DFT results

1. dried amorphous SiO₂ surface with strained, exposed Si and a free OH density of 1.4 nm⁻², Cl atom (in AlCl2; bonded to Al; accepting an H bond from O) of reacted AlCl3 (split into AlCl2 (on O) and Cl (on Si)), coverage 0.69 per nm²: HSE06 ΔSCF on r²SCAN+rVV10 geometries (remark: its lab check passed, but had no case like this; one small patch, and a learned potential made the glass; the surface is metastable, as it has a lower form; other products may be lower) chlorine 2p3/2 ionisation energy referred to the adsorbate-free surface's vacuum level after calibration against a single measured line 205.12 eV
2. (2×2)-O_hcp/Ru(0001) at θ_O = 0.25, Cl atom (bonded to Si, and to Ru of the surface) of intact adsorbed SiH2Cl2, coverage 0.99 per nm²: PBEsol ΔSCF on r²SCAN+rVV10 geometries (remark: its lab check passed, but had no case like this; at best metastable, as a reacted form is lower) binding energy of the Cl 2p3/2 photoemission line (zero at the Fermi level, calibrated using one measured line) 199.90 eV
3. HfO₂(001) (monoclinic, clean surface), Cl atom (in ClMoO2; bonded to Mo, and to Hf of the surface) of reacted MoO2Cl2 (split into ClMoO2 (on Hf and O) and Cl (on Hf)), coverage 0.95 per nm²: HSE06 ΔSCF on r²SCAN+rVV10 geometries (remark: its lab check passed, but had no case like this; the surface is metastable, as it has a lower form; other products may be lower) chlorine 2p3/2 ionisation energy referred to the adsorbate-free surface's vacuum level after calibration against a single measured line 203.91 eV
4. Si(100)-(2×1) with two H atoms per dimer, one at each end, Cl atom (bonded to In; one of 3 alike) of intact adsorbed InCl3, coverage 0.85 per nm²: HSE06 ΔSCF on r²SCAN+rVV10 geometries (remark: its lab check passed, but had no case like this; at best metastable, as a reacted form is lower) chlorine 2p3/2 ionisation energy referred to the adsorbate-free surface's vacuum level after calibration against a single measured line 203.55 eV
5. bare α-Al2O3(0001), Cl atom (bonded to Al of the surface; Cl-surface Al 2.12 Å) of the adsorbed product of the step HfCl3* → HfCl2* + Cl* (earlier: HfCl4 dissociates at its bond to Cl), coverage 0.73 per nm²: HSE06 ΔSCF on r²SCAN+rVV10 geometries (remark: its lab check passed, but had no case like this; the product may have lower forms) chlorine 2p3/2 ionisation energy referred to the adsorbate-free surface's vacuum level after calibration against a single measured line 202.77 eV